| Compound | Space group | Theory | Largest local moment [μ_B] | μ0M [T] | Magnetic energy difference ΔE = E_other − EFM (lowest-energy other order) [meV per magnetic atom] |
|---|---|---|---|---|---|
| Hf2NiSrO6 | No. 139 | r2SCAN+U | 1.67 | 0.00 | -4 |
| LaFeSnO5 | Pc | r2SCAN+U+rVV10 | 3.97 | 0.00 | -83 |